Simulation summary

DFT (r2SCAN) run on SrPt3P [C2/m], neutral Sr vacancy, 30-atom cell (remark: doubtful: the cells may differ in a second way, such as a distortion that only some of them made, so their differences needn't come from the stated change) finished: electronic density of states near the Fermi level (within about 0.4 eV) = 0.312 states/eV per atom
DFT (r2SCAN) run on Y₃PtNi₈ [Cm, No. 8], neutral Y_Ni defect (site 3 of 4), 36 atoms per supercell finished: electronic density of states near the Fermi level (within about 0.4 eV) = 0.827 states/eV per atom
DFT (r2SCAN) run on β-nickel monoaluminide, Bi_Ni defect, substitution level 1/16 finished: electronic density of states near the Fermi level (within about 0.4 eV) = 0.362 states/eV per atom
rSCAN run on MoGeSi [P4/nmm] finished: electronic density of states near the Fermi level (within about 0.4 eV) = 0.126 states/eV per atom
DFT (r2SCAN) run on SrLaSi3 [Cmcm], neutral La-on-Sr antisite, 30-atom cell finished: electronic density of states near the Fermi level (within about 0.4 eV) = 0.528 states/eV per atom
SCAN+rVV10 run on Au2In3Sb [P-4m2], Pb substituting for In (site 3 of 3), 16.7% Pb finished: electronic density of states near the Fermi level (within about 0.4 eV) = 0.332 states/eV per atom
HSEsol run on Y₅Co₂Si [Fmmm, No. 69], Hf_Y defect (5-fold site), substitution level 1/20 finished: electronic density of states near the Fermi level (within about 0.4 eV) = 0.638 states/eV per atom
r2SCAN+SOC run on Hf5NbN6 [R32] finished: electronic density of states near the Fermi level (within about 0.4 eV) = 0.273 states/eV per atom
DFT (PBEsol) run on CaCu₂AlS₄ [I-42m, No. 121], Ge_Al defect, substitution level 1/4 finished: electronic density of states near the Fermi level (within about 0.4 eV) = 0.312 states/eV per atom
DFT (PBEsol) run on EuAu₅ [P6/mmm, No. 191], Lu_Eu defect, substitution level 1/6 finished: electronic density of states near the Fermi level (within about 0.4 eV) = 1.362 states/eV per atom, spin polarization P close to the Fermi level = 74.45 %, cell spin magnetic moment = 35.05 Bohr magnetons, highest spin moment of any atom = 6.818 Bohr magnetons
TASK run on Si₅C₃ [P3m1, No. 156], neutral Liᵢ defect, 32 atoms per supercell finished: electronic density of states near the Fermi level (within about 0.4 eV) = 0.105 states/eV per atom
HLE17 run on VMn₂As [Fm-3m, No. 225], P_As defect, substitution level 1/8 finished: electronic density of states near the Fermi level (within about 0.4 eV) = 0.351 states/eV per atom